r2SCAN+rVV10 gives C7H8BBrO3 (P-1) an E(VB) − E(VB−1) of 0.10 eV. r2SCAN+rVV10 gives SnTe2 (I-42d) an E(VB) − E(VB−1) of 0.07 eV. r2SCAN+rVV10 predicts that PbC2O4 (P-1) has an E(VB) − E(VB−1) of 0.49 eV. r2SCAN+rVV10 predicts that C10H11BrO2 (P21) has an E(VB) − E(VB−1) of 0.00 eV. DFT (r2SCAN) gives Cs2Sb3O(PO4)3 (P-1) an E(VB) − E(VB−1) of 0.12 eV. r2SCAN+rVV10 gives KLiBaBr4 (P21/m) an E(VB) − E(VB−1) of 0.00 eV. DFT (r2SCAN) predicts that NaTlCa2O4 (Imma) has an E(VB) − E(VB−1) of 0.08 eV. r2SCAN+rVV10 predicts that La3CuGeSe7 (P6_3) has an E(VB) − E(VB−1) of 0.00 eV. DFT (r2SCAN) predicts that ThV4O12 (I4_1/acd) has an E(VB) − E(VB−1) of 0.00 eV. DFT (r2SCAN) predicts that Na3NdY2S6 (C2/m) has an E(VB) − E(VB−1) of 0.00 eV. DFT (r2SCAN) predicts that Na2BaMg(PO4)2 (P-3) has an E(VB) − E(VB−1) of 0.00 eV. r2SCAN+rVV10 predicts that RbK2BiBr6 (R3) has an E(VB) − E(VB−1) of 0.32 eV. DFT (r2SCAN) predicts that LiBC2O4F2 (Cmcm) has an E(VB) − E(VB−1) of 0.00 eV. r2SCAN+rVV10 predicts that C6H5N5 (P-1) has an E(VB) − E(VB−1) of 0.00 eV. DFT (r2SCAN) predicts that RbHg2GaF8 (P-1) has an E(VB) − E(VB−1) of 0.12 eV. r2SCAN+rVV10 gives SbCl4F (I-4) an E(VB) − E(VB−1) of 0.00 eV. DFT (r2SCAN) gives Si2N3H (Cmc2_1) an E(VB) − E(VB−1) of 0.00 eV. DFT (r2SCAN) gives SrMg2(PO4)2 (P-3) an E(VB) − E(VB−1) of 0.00 eV. DFT (r2SCAN) predicts that Cs3(NH3)4F3 (I-43d) has an E(VB) − E(VB−1) of 0.00 eV. r2SCAN+rVV10 gives NaTl2RhCl6 (Fm-3m) an E(VB) − E(VB−1) of 0.00 eV. r2SCAN+rVV10 predicts that Sr2BiBr (R-3m) has an E(VB) − E(VB−1) of 0.00 eV. r2SCAN+rVV10 gives RbLiCdS2 (I-4m2) an E(VB) − E(VB−1) of 0.07 eV. DFT (r2SCAN) gives Na3AgHf2Se6 (C2/m) an E(VB) − E(VB−1) of 0.37 eV. DFT (r2SCAN) gives Na3Li2TcO6 (C2/m) an E(VB) − E(VB−1) of 0.09 eV.